With WC, we obtain for B2 ruthenium monoaluminide(110) (space group #221) (16.8 Å slab) a D(E) averaged from about 0.2 eV below to about 0.2 eV above EF of 0.867 states/eV per atom. With PBEsol, we obtain for the (11-20) surface of Pb5SSe2Te2 (space group R3m) (4.4 Å film) a computed band-gap energy of 1.38 eV. With r2SCAN, we obtain for a substitutional Al impurity at the Zn site (Al_Zn) in rhombohedral ScZnInO4 (scandium zinc indium oxide) (space group #160) (1/4 substitution) (remark: doubtful) a total magnetization of the cell of 0.239 Bohr magnetons and a maximum site-projected spin moment of 0.048 Bohr magnetons. With PBE, we obtain for monoclinic GaNbSi2 (gallium niobium silicide) (space group #4) a D(E) averaged from about 0.2 eV below to about 0.2 eV above EF of 0.330 states/eV per atom. Calculations on orthorhombic strontium difluoride (space group #62) with PBE0@PBE yield a computed widest DOS gap near the Fermi level EF of 10.35 eV and a computed electronic gap between occupied and empty levels of 10.35 eV. With LDA, we obtain for a neutral Mo vacancy in TaMoS3Se (space group P3m1) (24-atom cell, from the pure elements) (remark: doubtful: it includes the strain energy of another functional's geometry) an energy of formation of 6.85 eV. Calculations on corundum-type In2O3 (space group R-3c) with PBE yield a Voigt–Reuss–Hill shear modulus of 59.59 GPa, a Young's modulus E in the Hill approximation of 157.9 GPa, an elastic stiffness c11 of 257.4 GPa, an elastic stiffness c12 of 133.0 GPa, an elastic stiffness c13 of 99.44 GPa and an elastic stiffness c33 of 197.8 GPa. Experimentally, In2O3 (phase not stated) has a Young's modulus of 160.03 GPa (film, 298 K, crystallised by plasma bombardment at -800 V bias, on glass, 30 nm indentation depth, nanoindentation). With PBE, we obtain for monoclinic ordered InAl0.5Ga0.5O3 (space group #8) a formation energy from the elements of -1.88 eV per atom. Calculations on a neutral Ta interstitial (Ta_i) in hexagonal TaMoSe4 (tantalum molybdenum selenide) (space group #187) (24-atom simulation cell, with respect to the elemental phases) with SCAN (remark: doubtful: it includes the strain energy of another functional's geometry) yield an energy of formation of 1.80 eV. With PBEsol, we obtain for a neutral vacancy on the Si sublattice (V_Si) (next to 3 Mo, 1 Ru and 4 Si) in orthorhombic RuMo3Si8 (ruthenium molybdenum silicide) (space group #65) (24-atom supercell) a D(E) averaged from about 0.4 eV below to about 0.4 eV above EF of 0.425 states/eV per atom. Calculations on a substitutional P impurity at the Te site (P_Te) in trigonal ordered Mg0.25Zn0.75S0.75Te0.25 (space group #156) (1/4 substitution) with PBE0 yield a computed electronic gap between occupied and empty levels of 0.000 eV. With PBE, we obtain for In2Ga3P5 (space group Cm) a lowest optical phonon frequency at Γ (imaginary shown as negative) of 62.02 cm-1. Calculations on orthorhombic ordered Sn0.5Ge0.5O2 (space group #65) with HSE06 yield a computed band-gap energy of 2.40 eV. With PET-MAD-S 1.6 (machine-learned potential), we obtain for WTe2 (space group Pmn21) (remark: doubtful: it includes the strain energy of another functional's geometry) a formation energy from the elements of -0.09 eV per atom. Measurements on it find a formation enthalpy of -38 kJ/mol (single crystal, 298.15 K, fluorine combustion calorimetry). With PBE, we obtain for rhombohedral ordered Zr0.5Ti0.5N (space group #166) a D(E) averaged from about 0.2 eV below to about 0.2 eV above EF of 0.407 states/eV per atom. With PW91, we obtain for a neutral H interstitial defect (H_i) in gallium(III) nitride (36-atom supercell at +1% equibiaxial strain parallel to (0001), N-rich growth conditions) (remark: doubtful: it includes the strain energy of another functional's geometry) an energy of formation of 2.98 eV.